Task: estimate the Boltzmann transport at a constant relaxation time (r2SCAN's bands fitted to HSE06's, with spin-orbit coupling) result for PbSn3Se4 (P21/m) (temperature: 900, bands: hse06, doping: 19).
Answer: Seebeck coefficient at 900 K and a hole concentration of 10¹⁹ cm⁻³ in the constant relaxation time approximation 443 μV/K, hole inertial (conductivity) effective mass at 900 K for p = 10¹⁹ cm⁻³ 0.58 mₑ, complexity factor at 900 K under 10¹⁹ cm⁻³ hole doping 2.4, maximum p-type power factor at 900 K (τ = 10 fs) 34.6 μW/(cm K²), p-type PF_max (best axis, 900 K, τ = 10 fs) 60.4 μW/(cm K²) and p-type PF_best/PF_worst at 900 K and the optimal doping for the best axis 5.0